First-principles data

- amorphous In-Ga mixed oxide with a molar In-to-Ga ratio of 1:1, metal with a share of the trapped electrons at an O vacancy (charge 0): HSE06 on r2SCAN geometries (remark: such values missed their lab check; a learned potential made the glass; some sites may ionize in a larger cell; some sites aren't minima in HSE06; some sites include a lasting rearrangement of the glass) mean absolute ⁷¹Ga quadrupolar coupling constant C_Q over 30 sites where that atom is Ga 19.3 MHz, ⁷¹Ga nuclear quadrupole coupling constant C_Q (smallest absolute value, 30 sites with Ga in that position) 9.8 MHz, magnitude of the strongest ⁷¹Ga NMR quadrupolar coupling C_Q among 30 such Ga sites 40.2 MHz, 1σ variability of the ⁷¹Ga QCC magnitude (C_Q) among 30 Ga sites 5.8 MHz, site-averaged size of the nuclear quadrupole coupling constant C_Q of ⁷¹Ga over 24 sites with 3 O neighbors 20.0 MHz, site-averaged size of the nuclear quadrupole coupling constant C_Q of ⁷¹Ga over 6 sites with 4 O neighbors 16.7 MHz
- amorphous mixed oxide of indium, gallium and zinc in the atomic proportions 1:1:4, nearest metal to an H on metal at an O vacancy holding two H (charge 0): HSE06 on r2SCAN geometries (remark: such values missed their lab check; a learned potential made the glass; some sites include a lasting rearrangement of the glass) magnitude of the strongest ⁷¹Ga NMR quadrupolar coupling C_Q among 4 such Ga sites 19.7 MHz, 1σ variability of the ⁷¹Ga QCC magnitude (C_Q) among 4 Ga sites 6.1 MHz
- amorphous InGaZnO₄ quenched at 3 K/ps, nearest metal to an H on metal at an O vacancy holding one H (charge +1): DFT-r2SCAN (remark: such values missed their lab check; a learned potential made the glass; some sites include a lasting rearrangement of the glass) magnitude of the strongest ⁷¹Ga NMR quadrupolar coupling C_Q among 10 such Ga sites 21.8 MHz, 1σ variability of the ⁷¹Ga QCC magnitude (C_Q) among 10 Ga sites 3.8 MHz
- amorphous In-Ga mixed oxide with a molar In-to-Ga ratio of 1:2, nearest metal to an H on metal at an O vacancy holding one H (charge -1; with two electrons trapped on metals): HSE06 on r2SCAN geometries (remark: such values missed their lab check; a learned potential made the glass; some sites may ionize in a larger cell; some sites aren't minima in HSE06; some sites include a lasting rearrangement of the glass; most sites are probably less stable than at charge +1) mean absolute ⁷¹Ga quadrupolar coupling constant C_Q over 21 sites where that atom is Ga 25.7 MHz, ⁷¹Ga nuclear quadrupole coupling constant C_Q (smallest absolute value, 21 sites with Ga in that position) 8.6 MHz, magnitude of the strongest ⁷¹Ga NMR quadrupolar coupling C_Q among 21 such Ga sites 40.1 MHz, 1σ variability of the ⁷¹Ga QCC magnitude (C_Q) among 21 Ga sites 8.5 MHz, mean ⁷¹Ga NQCC magnitude C_Q, averaged over the 12 sites bonded to 3 O and 1 H 25.3 MHz, mean ⁷¹Ga NQCC magnitude C_Q, averaged over the 9 sites bonded to 4 O and 1 H 26.4 MHz
- amorphous mixed oxide of indium, gallium and zinc in the atomic proportions 1:3:6, metal with a share of the trapped electrons at interstitial H (charge -1; with two electrons trapped on metals): HSE06 on r2SCAN geometries (remark: such values missed their lab check; a learned potential made the glass; some sites may ionize in a larger cell; some sites include a lasting rearrangement of the glass; most sites are probably less stable than at charge +1) mean absolute ⁷¹Ga quadrupolar coupling constant C_Q over 11 sites where that atom is Ga 20.6 MHz, ⁷¹Ga nuclear quadrupole coupling constant C_Q (smallest absolute value, 11 sites with Ga in that position) 10.6 MHz, magnitude of the strongest ⁷¹Ga NMR quadrupolar coupling C_Q among 11 such Ga sites 28.0 MHz, 1σ variability of the ⁷¹Ga QCC magnitude (C_Q) among 11 Ga sites 4.7 MHz
- amorphous mixed oxide of indium, gallium and zinc in the atomic proportions 1:4:1, nearest metal to an H on metal at an O vacancy holding two H (charge +2): LAK on r2SCAN geometries (remark: such values missed their lab check; a learned potential made the glass; some sites include a lasting rearrangement of the glass) mean absolute ⁷¹Ga quadrupolar coupling constant C_Q over 7 sites where that atom is Ga 20.3 MHz, ⁷¹Ga nuclear quadrupole coupling constant C_Q (smallest absolute value, 7 sites with Ga in that position) 15.9 MHz, magnitude of the strongest ⁷¹Ga NMR quadrupolar coupling C_Q among 7 such Ga sites 25.5 MHz, 1σ variability of the ⁷¹Ga QCC magnitude (C_Q) among 7 Ga sites 3.2 MHz